Calculated properties

compound & space group & case & functional & defect formation enthalpy ΔHf [eV] \\
\hline
RuIn2 & Fddd & neutral In vacancy, 24-atom cell, In-rich & PET-OMat-S (machine-learned potential) & 0.51 \\